Y3CO (Fddd) | anisotropic Eliashberg theory in PBEsol | superconducting transition temperature from anisotropic Eliashberg theory: 0.0 K
In3S4 (R-3m) | anisotropic Eliashberg theory in PBEsol | superconducting transition temperature from anisotropic Eliashberg theory: 1.3 K
Hf$_2$ZrTiN$_4$ (R$\bar{3}$m) | anisotropic Eliashberg theory in PBEsol | superconducting transition temperature from anisotropic Eliashberg theory: 7.5 K
Sc$_3$ZrC$_3$O (Pm$\bar{3}$m) | anisotropic Eliashberg theory in PBEsol | superconducting transition temperature from anisotropic Eliashberg theory: 2.7 K
RaThHg2Pb2 (P-6m2) | anisotropic Eliashberg theory in PBEsol | superconducting transition temperature from anisotropic Eliashberg theory: 0.0 K